{"formula": "scandium silver silicide (ScAg₅Si)", "sg": "P4/mmm, tetragonal", "xc": "PET-MAD-S 1.6 (machine-learned potential)", "remark": "doubtful: it relaxed to a cell whose proportions differ from the given one's by over 8%", "average volume per atom [Å³/atom]": 18.5}
{"formula": "ordered Rb₃AuI₀.₅Br₁.₅", "sg": "C2, monoclinic", "case": "same cell size and shape as Cs₆Au₂IBr₃", "xc": "HSE06", "calculated minimum direct band gap [eV]": 3.692}
{"formula": "NbMo₃Se₇Te", "sg": "P3m1, trigonal", "case": "at p = 4.5 GPa", "xc": "r2SCAN+D3(BJ)", "cell length a [Å]": 3.320, "unit cell dimension c [Å]": 24.91, "ρ [g/cm³]": 7.410, "mean distance to the closest neighbouring atom [Å]": 2.540, "average Nb-site bond length (6 nearest neighbors) [Å]": 2.558}
{"formula": "ZrIr₇ intermetallic", "sg": "Fm-3m, cubic", "xc": "OFR2", "average volume per atom [Å³/atom]": 14.7}
{"formula": "Sr₂TeF₂", "sg": "I4/mmm, tetragonal", "xc": "PBEsol", "second-order elastic constant C13 [GPa]": 31.44, "second-order elastic constant C33 [GPa]": 81.25, "second-order elastic constant C44 [GPa]": 22.19, "Poisson's ratio (Hill)": 0.278, "longitudinal sound velocity vl (polycrystalline) [km/s]": 4.107, "aggregate shear-wave velocity VS [km/s]": 2.277}
{"formula": "Hf2SnS4Se2", "sg": "P3m1", "xc": "HISS", "calculated minimum direct band gap [eV]": 2.384}
{"formula": "BaVPO₆", "sg": "P312, trigonal", "xc": "PET-OMAD-S (machine-learned potential)", "remark": "without LO-TO splitting", "highest optical phonon frequency at Γ [1/cm]": 756}
{"formula": "orthorhombic LaGaO₃", "case": "[100], [010] shear strain component = +1.2%", "xc": "PBEsol", "calculated minimum direct band gap [eV]": 3.782, "lab value": "unstrained LaGaO3 (orthorhombic perovskite, Pnma): band gap 4.4 eV"}
{"formula": "ordered Ga₀.₂Al₀.₈P₀.₂As₀.₈", "sg": "Imm2, orthorhombic", "xc": "GFN1-xTB (tight binding)", "bulk modulus K [GPa]": 66}
{"formula": "strontium zinc germanide (Sr₂Zn₃Ge)", "sg": "R-3m, rhombohedral", "xc": "PBEsol", "average volume per atom [Å³/atom]": 21.3}
{"formula": "Zn3CuO4", "sg": "Pm-3m", "xc": "rVV10", "remark": "doubtful: the cell and its end members may not have kept one structure", "alloy formation enthalpy from the Fm-3m parent compounds ZnO and CuO [meV atom⁻¹]": -0.366}
{"formula": "Nb2Mn", "sg": "I4/mcm", "xc": "HSE06", "average volume per atom [Å³/atom]": 17.1}
{"formula": "barium tungsten selenide (BaWSe₄)", "sg": "I4₁/amd, tetragonal", "case": "biaxial ε∥ = -1%, (001) plane", "xc": "r2SCAN", "softest optical mode frequency at q = 0 (negative if unstable) [1/cm]": -28.81}
{"formula": "tantalum oxide (Ta₆O)", "sg": "C2/m, monoclinic", "case": "biaxial ε∥ = +1.2%, (001) plane", "xc": "PBEsol", "average volume per atom [Å³/atom]": 16.2}
{"formula": "Cs2K2Cd4AsP3", "sg": "Cm", "case": "at 0.5 GPa", "xc": "HSE06", "calculated minimum direct band gap [eV]": 0.862}
{"formula": "rubidium potassium palladium bromide (RbKPdBr₄)", "sg": "Pmmm, orthorhombic", "case": "at p = 6 GPa", "xc": "HSE06", "softest optical mode frequency at q = 0 (negative if unstable) [1/cm]": 78.16}